Simulation summary

With DFT (r2SCAN), we obtain for the (11-20) surface of Zn4S3Te in R3m (9.8 Å film) an E_vac − E_CBM of 3.43 eV. Calculations on La2YLuO4Te2 in Amm2 with hybrid DFT (HSE06) yield a ΔHf of -3.12 eV/atom. Calculations on a neutral Al-on-Ti antisite defect (AlTi) in Al₃TiN₄ in I4/mmm (cell size N_atoms = 40) with DFT (r2SCAN) yield a mean radial shift ⟨Δr⟩ of the defect's first neighbours (negative if inward) of -0.059 Å and a max. displacement of host atoms of 0.062 Å. With hybrid DFT (HSE06), we obtain for an AlAg₅(101̄0) slab in P6̄2m (slab thickness = 4.3 Å) a near-Fermi-level density of states (DOS, window half-width ≈ 0.2 eV) of 0.189 states/eV per atom. Calculations on Bi at the Se position (BiSe) in AlCuSeTe in I2₁2₁2₁ (1 of 8 replaced) with vdW-DF3-opt2 yield a calculated largest energy gap near the Fermi level of 0.481 eV and a calculated energy separation between the highest filled and lowest empty states of 0.000 eV. With r²SCAN+rVV10, we obtain for MoNbSeTe₃ in P3m1 a near-EF spin polarization of -20.68 % and a maximum local spin moment of 0.577 μB. With DFT (PBEsol), we obtain for Mo substituting for In (site 1 of 2) in InSb-IV in Cmcm (1 in 12) a substitutional energy of 2.22 eV. Calculations on a neutral Ge monovacancy (VGe) (site 3 of 3) in ordered Si₀.₅Ge₀.₃Sn₀.₂ in Imm2 (30-atom host supercell, chemical potentials taken from the elemental phases) with DFT (PBEsol) yield a ΔEf of 3.04 eV. With hybrid DFT (HSE06), we obtain for the (10-10) surface of Zr2CuZn6 in P-3m1 (9.3 Å film) a vacuum work function of 3.79 eV. Calculations on TiHfSr₄O₈ in Cmmm with WC (remark: doubtful) yield a harmonic mean of the directional hole effective masses of 1.491 m_0. With DFT (r2SCAN), we obtain for Pb5SnSe5S in Pm a V/N of 28.8 Å3/atom. Calculations on Pt2Si in P31m with HISS yield a near-Fermi-level density of states (DOS, window half-width ≈ 0.4 eV) of 0.149 states/eV per atom.